HSE06 run on KLi2F3 (space group I4/mmm, tetragonal) finished: lattice constant a = 3.784 Å, lattice constant c = 9.777 Å, density = 2.610 g/cm³, mean distance to the nearest neighbour = 2.044 Å
PBEsol run on Sc4InGeC2 (space group P-6m2, hexagonal) finished: elastic constant C33 = 196.5 GPa, elastic constant C44 = 54.06 GPa, Poisson's ratio (Hill average) = 0.234, longitudinal speed of sound in a polycrystal = 6.212 km/s, transverse speed of sound in a polycrystal = 3.660 km/s, elastic Debye temperature = 468.4 K
r2SCAN run on Ti3LiAl2 (space group Cmmm, orthorhombic), at the lattice parameters of Ti3ZnAl2 finished: resistivity at 300 K = 33.4 μΩ cm
LDA run on Ti2GeN (space group R-3m, rhombohedral) finished: volume = 12.4 Å³ per atom
HSE06 run on Fr3CsBr4Cl4 (space group Amm2) finished: volume = 45.8 Å³ per atom
RPA@r2SCAN run on BaTeSeS (space group Pmm2, orthorhombic) (remark: doubtful: the cell and its end members may not have kept one structure) finished: energy of mixing from BaTeSe2 and BaTeS2 in the P4mm structure = 14.43 meV/atom
PET-MAD-S 1.6 (machine-learned potential) run on Ag3AuSe2 (space group R32, rhombohedral), +1% [11-20] uniaxial strain finished: energy relative to the unstrained cell = 1.829 meV/atom, uniaxial stress, positive in tension = -0.020 GPa
SCAN run on CsKCa2Sb2 (space group P4mm) (remark: doubtful: it includes the strain energy of another functional's geometry) finished: energy of formation = -0.91 eV per atom